Simulation summary

At the DFT (r2SCAN) level, an O vacancy next to a Ge-on-Si substitution (VO–GeSi) in quartz (SiO₂) (#154) (net spin 1 μB at charge +1 and 0 μB at charge 0, in a metastable form at charge 0) (remark: one charge is never the lowest (negative U); such energies were too low in their lab check) shows a vertical photoluminescence energy for electron capture at charge +1 of 2.55 eV, a vertical defect-to-conduction-band transition energy, initial charge 0 of 5.41 eV, a vertical optical emission energy, defect to valence band, charge 0 before capture of 1.20 eV and a vertical photoionization energy for hole emission from charge state +1 of 4.06 eV.
According to HSE06-D3(BJ)//r²SCAN+rVV10, the reaction H2O(g) → OH* + H* (dissociative adsorption) at the two atoms of one dimer (bare Si and bare Si) on 3C-SiC(001)-2×1 with the rest of the surface covered by H (1.52 nm² cell) (remark: r2SCAN+rVV10 missed its lab check on barriers) has an activation energy from the adsorbed state of 0.39 eV, an apparent barrier referenced to separated reactants of -0.91 eV and a reverse reaction barrier of 3.07 eV.
According to harmonic transition-state theory on rev-vdW-DF2, MoI* → Mo* + I* on Si-terminated Mo₅Si₃(110) (remark: this method missed its lab check on barriers) has a 200 °C forward rate constant, log10(k/s⁻¹) of -0.4, a 300 °C forward rate constant, log10(k/s⁻¹) of 1.9, a 400 °C forward rate constant, log10(k/s⁻¹) of 3.5 and a log₁₀(k_−1/s⁻¹), reverse step, per site with θ = 1 for each reacting adsorbate, T = 300 °C of 7.1.
At the r²SCAN+rVV10 level, a ferroelectric o-phase (Pca21) ZrO₂ (111) layer between two grounded Ru (0001) contacts (6 cation planes thick, hcp Ru strained to fit the film, abrupt single-domain model, polarization counted from cubic fluorite, polarized from bottom to top, with one O vacancy just above cation plane 1 from the bottom (by its place in the cubic fluorite), on a site that is threefold in the bulk, one per 46 Å², neutral cell, planes counted from the interface that the polarization points away from) (remark: not checked against measurements; the vacancy moved to another sort of site, and these values are for that one) shows a band shift due to the defect at cation plane 1, relative to EF of -0.03 eV, a band shift due to the defect at cation plane 2, relative to EF of -0.12 eV, a band shift due to the defect at cation plane 3, relative to EF of -0.08 eV, a band shift due to the defect at cation plane 4, relative to EF of -0.04 eV, a band shift due to the defect at cation plane 5, relative to EF of -0.02 eV and a band shift due to the defect at cation plane 6, relative to EF of 0.01 eV.
At the r²SCAN+rVV10 level, initially bare diamond(100), with symmetric dimers (2×1), after adsorbing 11.9 HF per nm² (1.01 nm² cell) (remark: r2SCAN+rVV10's magnetism here may be an artefact; this method missed its lab check on level shifts) shows a shift of the vacuum level from the unmodified surface, relative to the potential deep in the slab of 0.22 eV.
At the HSE06 on r²SCAN+rVV10 geometries level, substitutional Al_Hf defect at the (010) 180° domain wall of Pca2_1 HfO₂ (with the tetragonal pattern kept and the polar layers in register, at -2% biaxial strain across the polar axis, charge -1, defect at (0, 0, 0) of the non-polar parent's cell, one defect per 52 Å² of wall, wall moving with oxygen staying in its cation tetrahedron) (remark: not checked against measurements; the wall slides freely from some places; a well on the path isn't counted; uncorrected for its images' field, which can attract the wall) shows an overall migration barrier of the domain wall past the defect in the easier direction of 0.403 eV and an overall activation energy for the domain wall to cross the defect, harder direction of 0.403 eV.
At the DFT (r2SCAN) level, an added Ta atom in a-Ni₆₀Nb₄₀ (relaxed from the largest voids, mean over sites) (remark: a learned potential made the glass) shows a q_Bader(Ta) at the energy minimum of 0.72 e, a volume enclosed by the zero-flux surfaces around Ta at its equilibrium site of 15.1 Å^3, an on-site magnetic moment of tantalum in its relaxed configuration of 0 μ_B and an equilibrium distance between Ta and the closest atom of 2.43 Å.
According to hybrid DFT (HSE06), a C-on-Si substitution next to an Al-on-Si substitution (CSi–AlSi) in β-Si₃N₄ (in its lowest form at each charge) (remark: the supercell may bias an open shell's anisotropy; not checked against measurements) has a biaxial strain coefficient of the formation energy, (001) plane, tensile strain positive, charge state q = 0 of -146 meV/%, a lowest slope of formation energy vs. tensile strain among defect orientations, uniaxial stress along [100], charge 0 of -115 meV/% and a strain sensitivity of the defect formation energy under [100] uniaxial tensile stress, signed maximum over orientations (q = 0) of 64 meV/%.
At the DFT-PBEsol level, antipolar orthorhombic (Pbca) HfO2 with Ca on 6.25% of the cation sites and W on 6.25% of the cation sites (stress-free, one quasi-random Hf28Ca2W2O64 cell) (remark: not checked against measurements) shows an E − E_Pca2_1 of -14.6 meV per formula unit.
At the hybrid DFT (HSE06) level, an In vacancy next to an Y-on-In substitution (VIn–YIn) in InP (in the lowest form on its migration path) (remark: a rival form or path lies close; the same calculation in r2SCAN missed its lab check) shows a relaxation volume at charge -3, Fermi level at the top of the valence band of -8.8 Å^3 and a V_rel (q = -3, EF = CBM) of -51.3 Å^3.
At the RPBE-D3//r²SCAN+rVV10 level, SiF₄/fluorinated rutile-SnO₂(110) (F_t 4.7 nm⁻², F_br 4.7 nm⁻²) (coverage 0.78 per nm², intact) (remark: not checked against measurements; depends on the slab's thickness) shows an E_ads (negative for stable adsorption) of -0.20 eV.
At the HSE06 on r²SCAN geometries level, a Ga atom (bonded to 5 O at 1.84 to 2.04 Å) in amorphous In-Ga-Zn oxide (In:Ga:Zn = 1:2:1) (defect-free, quenched sample 5) (remark: such values missed their lab check; a learned potential made the glass) shows a ⁷¹Ga quadrupolar coupling constant C_Q of -16.3 MHz.